Calculated properties

formula & symmetry & system & functional & calculated lowest direct bandgap [eV] \\
\hline
In2AlN3 (indium aluminum nitride) & I-4m2 & - & LDA & 0.539 \\
SrPbSe2 (strontium lead selenide) & R-3m & (11-20) surface, d_slab = 8.7 Å & PBEsol & 1.818 \\